Calculations on NbSn (space group No. 198) with optPBE-vdW yield a ΔHf of 0.0 eV atom⁻¹.

With SevenNet-l3i5 (machine-learned potential), we obtain for PbMgYTaO6 (space group No. 216) (remark: without LO-TO splitting) a highest optical phonon frequency at Γ of 820 1/cm.

With GGA-PBEsol, we obtain for NbZn2Sn (space group No. 123) (remark: without LO-TO splitting) a highest optical phonon frequency at Γ of 220 1/cm.

Calculations on Cu2Ge3 (space group No. 194) with HSE yield an atomic volume of 17 Å3/atom.

With r²SCAN, we obtain for Nb4B2GeSe (space group P-6m2) a density of electronic states g(E) within roughly 0.2 eV on either side of the Fermi level of 0.359 states/eV per atom.

With PET-OMat-S (machine-learned potential), we obtain for Pb2CdSnTe4 (space group No. 160) (-0.5% uniaxial strain parallel to [0001]) an atomic volume of 33 Å3/atom.

Calculations on Ba2MnO3 (space group No. 164) (at 4 gigapascals) with r²SCAN yield a largest single-site spin moment (m_max) of 4.524 μ_B.

With HSE, we obtain for Hf4TaNbSe6Te6 (space group P1) a calculated E_gap of 0.0 eV.

Calculations on WMo3Se8 (space group No. 187) (-2% biaxial strain parallel to (0001)) with MGGAC (remark: doubtful) yield a direction-averaged hole mass mh (harmonic mean) of 1.225 m₀.

Calculations on Sr2CdSeO6 (space group No. 225) with BEEF-vdW yield a GH of 49.31 GPa, a Hill-averaged Young's modulus of 129.0 GPa, a stiffness matrix element C11 of 207.5 GPa, a stiffness matrix element C12 of 64.69 GPa, a stiffness matrix element C44 of 38.34 GPa and a Hill-averaged Poisson ratio of 0.308.

Calculations on K2MgCl2I2 (space group No. 139) with QSGW yield a calculated Eg (direct) of 6.909 eV and a median photon energy of the optical transitions of 11.36 eV.

With HSE, we obtain for Ca2LaTaO6 (space group R-3) an atomic volume of 14 Å3/atom.

Calculations on Hf2Ti2N (space group No. 65) with HSE yield an atomic volume of 17 Å3/atom.

With r²SCAN+D3(BJ), we obtain for C8H12S4 (space group No. 2) (at 1.5 gigapascals) an atomic volume of 10 Å3/atom.

With r²SCAN, we obtain for TiNbBi (space group P4/nmm) a theoretical density of 9.812 g/cm3, a mean nearest-neighbour distance of 2.904 Å, an a of 3.614 Å, a c lattice constant of 9.062 Å and a ⟨d⟩ from the Bi site to its 10 NNs of 2.991 Å.

Calculations on AgMnF3 (space group No. 221) with GGA-PBEsol yield an atomic volume of 14 Å3/atom.

With PBEsol+DMFT, we obtain for MnNiV2O7 (space group No. 5) (-4.5% uniaxial strain parallel to [001]) (remark: not the ground state) a largest paramagnetic-state d-shell local moment at long times of 4.787 μ_B and a largest instantaneous d-electron local moment of 4.809 μ_B.

With GGA-PBEsol, we obtain for mawsonite Cu6Fe2SnS8 (+3% biaxial strain parallel to (001)) (remark: not the ground state) a magnetization M of 0.3 μ_B/atom.

Calculations on TiZr3S6Se2 (space group No. 166) with r²SCAN yield a compression modulus of 46 GPa.

With AM05, we obtain for Pt3CuAl4 (space group No. 47) an atomic volume of 14 Å3/atom.

With HSE, we obtain for KLiCrO4 (space group I-4) (+2% biaxial strain in the (001) plane, other dimensions held) a mean nearest-neighbour distance of 1.856 Å, a shortest O–neighbor distance in the first coordination shell of 1.632 Å and a longest O–X distance (X = first-shell neighbor) of 1.632 Å.

Calculations on CsSn2Br5 (space group I4/mcm) (-1.5% uniaxial strain along [110]) with r²SCAN (remark: doubtful) yield an electron band mass of 0.41 m₀.

With r²SCAN, we obtain for CrSn2O6 (space group No. 136) (-2.4% uniaxial strain parallel to [110]) an average lateral strain of 0.410 %.

Calculations on Nb8Co2PdSb4 (space group No. 121) with GGA-PBE yield an a of 10.56 Å and a c lattice constant of 4.945 Å.